## Be2Cd3SeTe4 (space group No. 119)
r2SCAN+rVV10 results
hole mass (harmonic mean over directions): 0.276 m_e

## Sr2Li2BrCl5 (space group No. 1)
DFT-PBEsol results
remark: doubtful: two programs disagree under PBEsol
hole mass (harmonic mean over directions): 1.925 m_e

## Cs2TeF4Br2 (space group No. 139)
DFT-r2SCAN results
remark: doubtful
hole mass (harmonic mean over directions): 1.144 m_e

## BaInAlTe4 (space group P4/nbm)
r2SCAN+D4 results
hole mass (harmonic mean over directions): 0.751 m_e

## FrKTiCl6 (francium potassium titanium chloride) (space group No. 216)
DFT-r2SCAN results
remark: doubtful
hole mass (harmonic mean over directions): 2.000 m_e

## Hg3Zn2MgSe4Te2 (space group No. 8)
r2SCAN+D3(BJ) results
hole mass (harmonic mean over directions): 0.201 m_e
energy of mixing from MgZn5Se4Te2 and MgHg5Se4Te2 in the P31m structure: -1.797 meV/atom

## AuGaS2 (gold gallium sulfide) (space group No. 122)
MVS results
hole mass (harmonic mean over directions): 0.497 m_e

## Ba4Se3Te (space group No. 47)
TASK results
hole mass (harmonic mean over directions): 0.571 m_e

## HgCaC4N4S4 (space group No. 82)
r2SCAN+SOC results
remark: doubtful
hole mass (harmonic mean over directions): 3.207 m_e

## BaMoSe4 (barium molybdenum selenide) (space group No. 88)
DFT-r2SCAN results
hole mass (harmonic mean over directions): 1.006 m_e

## ZnMgSb2O7 (space group No. 5)
DFT-PBEsol results
remark: doubtful
hole mass (harmonic mean over directions): 5.155 m_e

## Li2GaAlO4 (lithium gallium aluminum oxide) (space group No. 82)
DFT-r2SCAN results
remark: doubtful
hole mass (harmonic mean over directions): 3.363 m_e

## K3NbO4 (potassium niobium oxide) (space group No. 139)
DFT (LDA) results
remark: doubtful
hole mass (harmonic mean over directions): 0.601 m_e

## Ba4PbTe5 (barium lead telluride) (space group No. 139)
DFT-PBEsol results
hole mass (harmonic mean over directions): 0.410 m_e
shear modulus (Hill average): 17.93 GPa
Young's modulus (Hill average): 45.68 GPa
elastic constant C11: 57.60 GPa
elastic constant C12: 34.95 GPa

## Mg3MoP4 (magnesium molybdenum phosphide) (space group No. 31)
mBJ results
remark: doubtful
hole mass (harmonic mean over directions): 0.887 m_e

## Li2Ga2Se3S (space group C2)
HISS+SOC results
hole mass (harmonic mean over directions): 0.487 m_e
shear modulus (Hill average): 22.23 GPa
Young's modulus (Hill average): 57.15 GPa
highest zone-centre vibration of the computed cell: 369.8 cm⁻¹
energy of mixing from LiGaS2 and LiGaSe2 in the I-42d structure: 3.504 meV/atom
Poisson's ratio (Hill average): 0.285

## LiK2BiF6 (lithium potassium bismuth fluoride) (space group No. 148)
WC results
remark: doubtful
hole mass (harmonic mean over directions): 3.382 m_e

## Zn2Cd5Te7 (zinc cadmium telluride) (space group No. 44)
DFT-r2SCAN results
hole mass (harmonic mean over directions): 0.240 m_e
shear modulus (Hill average): 16.46 GPa
Young's modulus (Hill average): 43.74 GPa
highest zone-centre vibration of the computed cell: 180.9 cm⁻¹
Poisson's ratio (Hill average): 0.329
longitudinal speed of sound in a polycrystal: 3.374 km/s

## Ba2TiMnO6 (barium titanium manganese oxide) (space group No. 225)
PBEsol+U results
remark: not the ground state; doubtful
hole mass (harmonic mean over directions): 1.133 m_e

## KSnH (potassium tin hydride) (space group No. 11)
DFT-PBEsol results
hole mass (harmonic mean over directions): 0.338 m_e
shear modulus (Hill average): 9.88 GPa
Young's modulus (Hill average): 24.61 GPa
Poisson's ratio (Hill average): 0.245
longitudinal speed of sound in a polycrystal: 2.960 km/s

## Ga2AlPAs2 (space group I-4m2)
DFT-r2SCAN results
hole mass (harmonic mean over directions): 0.205 m_e

## CdMgSi2Sb2P2 (space group No. 5)
DFT-r2SCAN results
hole mass (harmonic mean over directions): 0.242 m_e
highest zone-centre vibration of the computed cell: 434.4 cm⁻¹
energy of mixing from MgCdSi2P4 and MgCdSi2Sb4 in the I-4 structure: 55.30 meV/atom

## Ag2SbAlSe4 (space group No. 82)
r2SCAN+D3(BJ)-ATM results
hole mass (harmonic mean over directions): 0.585 m_e

## MgCd4S2Te3 (space group R3m)
TASK results
hole mass (harmonic mean over directions): 0.387 m_e

## Na2In3Br5 (space group C2/m)
rev-vdW-DF2 results
hole mass (harmonic mean over directions): 1.080 m_e

## AgYBaSSe2 (space group No. 63)
DFT-PBEsol results
hole mass (harmonic mean over directions): 0.391 m_e
shear modulus (Hill average): 31.50 GPa
Young's modulus (Hill average): 79.09 GPa
Poisson's ratio (Hill average): 0.256
longitudinal speed of sound in a polycrystal: 4.050 km/s

## Sc2MgSe4 (scandium magnesium selenide) (space group No. 160)
r2SCAN+D3(BJ)-ATM results
hole mass (harmonic mean over directions): 0.441 m_e

## Na2LaTlI6 (sodium lanthanum thallium iodide) (space group No. 146)
DFT-PBEsol results
hole mass (harmonic mean over directions): 1.646 m_e
shear modulus (Hill average): 3.79 GPa
Young's modulus (Hill average): 10.38 GPa
elastic constant C11: 17.58 GPa
elastic constant C12: 11.27 GPa

## InGeCrF6 (space group No. 143)
TM results
hole mass (harmonic mean over directions): 3.918 m_e
largest spin moment on one atom: 2.807 μB

## Ca3SSe2 (space group Immm)
r2SCAN-L results
hole mass (harmonic mean over directions): 0.516 m_e

## MgHg2ZnTe4 (space group I-42m)
DFT-r2SCAN results
hole mass (harmonic mean over directions): 0.164 m_e
highest zone-centre vibration of the computed cell: 243.7 cm⁻¹

## yttrium niobate (space group No. 12)
DFT-PBEsol results
remark: doubtful
hole mass (harmonic mean over directions): 8.194 m_e